{"formula": "V_O near the a-HfO2/a-Al2O3 interface", "case": "interface 1, depth 1.9 Å into a-HfO2, 3 hafnium neighbors", "xc": "TASK", "remark": "one site in one model; shallow levels aren't counted; the defect moves or rebonds away from this site; a lower structure may be missing", "stable charge with the Fermi level at the VBM of amorphous HfO2 [e]": 2, "stable charge with the Fermi level at the CBM of amorphous HfO2 [e]": -2}